DFT results

1. SrScHfPt2 (I-4m2): PBEsol (remark: without LO-TO splitting) top optical phonon 250 cm-1
2. Mg2Sr2Sb3 (P-1), V_{Sb}⁰ (3-fold site), relative to the pure elements, supercell of 28 atoms: HSE06 (remark: doubtful: it includes the strain energy of another functional's geometry) defect formation energy 3.04 eV
3. Sn3ZrS7Se (Pm), V_{S}⁰ (site 6 of 7), relative to the pure elements, supercell of 36 atoms: r2SCAN (remark: doubtful: it includes the strain energy of another functional's geometry) defect formation energy 1.78 eV
4. Y2ScZn (P4mm), (110) surface, 4.8 Å film: PET-OMAD-S (machine-learned potential) surface energy 0.90 J/m2
5. 4H-carborundum, Ge_{Si} (site 2 of 2), substitution level 1/16: r²SCAN+rVV10 substitution energy 1.38 eV
6. cobalt monoselenide (P-3m1), As_{Se}, substitution level 1/18: HSE06 density of states within about 0.4 eV of the Fermi level 0.647 states/eV per atom
7. Ag3NO3Se (R3c), Be_{N}, substitution level 1/4: r2SCAN substitution energy 0.50 eV
8. Pd2ScLa (P4/mmm): PBEsol energy of formation -0.78 eV/atom
9. beta-Co2As2O7 (C2/m): BLYP largest spin moment on one atom 2.532 μB
10. SnCs2Cl2At2 (I4/mmm): HSE06 volume 45.1 Å³/atom
11. W6NbCN6 (P3m1): PET-OMat-S (machine-learned potential) shear modulus (Hill average) 150.4 GPa, Young's modulus (Hill average) 395.4 GPa, elastic constant C11 611.7 GPa, elastic constant C12 205.6 GPa, elastic constant C13 239.4 GPa, elastic constant C33 600.6 GPa
12. MgRuNiAl (F-43m): r²SCAN+rVV10 density of states within about 0.2 eV of the Fermi level 0.359 states/eV per atom, mean Fermi velocity 6.488 10⁵ m/s
13. (101) AlNb4B surface (P4/mcc), 7.7-Å-thick slab: r2SCAN surface energy 2.65 J/m2
14. Hf5IrGa2 (Fmmm), neutral Ga vacancy, 32-atom cell: PBEsol density of states within about 0.4 eV of the Fermi level 1.009 states/eV per atom
15. Zn2HgMgTe4 (I-4): DSH calculated widest gap near the Fermi level 2.062 eV, calculated gap between filled and empty levels 2.062 eV
16. ZrNi2Ge3 (I4/mmm): r2SCAN density of states within about 0.4 eV of the Fermi level 0.390 states/eV per atom